Compound, System, Theory, Remark, Activation energy from the adsorbed reactant [eV]
reaction chd* → cyclo[CH2CHCHCHCHCH]* + H* on Rh(111) precovered with 3.0 PF3 per nm², "1.01 nm² cell, chd: 1,3-cyclohexadiene", optB88-vdW//rev-vdW-DF2, the same calculation in rev-vdW-DF2 missed its lab check on clean surfaces' barriers; the saddle is mainly another motion than the bond's breaking, 0.39